Simulation summary

Crystal, Symmetry, System, Theory, Remark, E_surf [J/m²]
rhombohedral tristrontium aluminate (Sr₃Al₂O₆), "R3c, #161", (0001) face, r²SCAN, perhaps lowered by a distortion, 1.21
orthorhombic Al₂Pd₃La₂, "Cmcm, #63", (061) face, r²SCAN, -, 1.22
hexagonal Ni₁₂La₂P₇, "P6̄, #174", "(0001) face, NM calculation", r²SCAN, -, 1.31
orthorhombic Rh₃Ca₂Ge₅, "Ibam, #72", (101) face, r²SCAN, -, 0.97